compound; space group; case; method; remark; mean electron effective mass [m_e]
RbInS2; I-42d, No. 122; at 3 GPa; PBEsol; -; 0.29
CsO; Immm; -; LDA; -; 0.46
Cu2InGaO4; P-3m1; at 12 GPa; PW91; -; 0.50
LaYAl2O6; R32, No. 155; +2% biaxial strain parallel to (0001); PBE; -; 1.53
Ni3SeO6; R3, No. 146; -; r2SCAN; "not the ground state; doubtful: the gap is so narrow that the bands may be inverted"; 0.46
GeSi2N4; P2_1/m, No. 11; sheared by +4.5% between the [010] and [100] axes; GFN1-xTB (tight binding); -; 0.97
InSc2AlO6; R3; +1.5% biaxial strain in the (0001) plane, other dimensions held; LAK; -; 0.51
GeTi2O6; C2; -; PBEsol; doubtful; 1.76
CdZn2Se3; P3m1, No. 156; +1.5% axial strain in the [11-20] direction; GLLB-SC; -; 0.11
Hf3ZrO8; P-43m; -; LDA; -; 0.91
MgZn3O4; P3m1, No. 156; -3% biaxial strain parallel to (0001); PBE; -; 0.21
MgZn3SeTe3; P3m1, No. 156; at 3 GPa; r2SCAN; -; 0.15
Pb6SSe3Te2; P3m1; -; RPBE; -; 0.19
GeSb2S2Te2; -; two-dimensional (2D) nanosheet, -0.8% in-plane biaxial strain; r2SCAN; doubtful; 0.14
WMoTe4; -; two-dimensional (2D) nanosheet, uniaxial Δa/a0 = +3%, with a the shortest lattice vector; GLLB-SC; doubtful: the k-points may have missed a band edge, or a crossing of bands; 0.38
Al4Se3S; -; two-dimensional (2D) nanosheet; PBE; doubtful; 0.50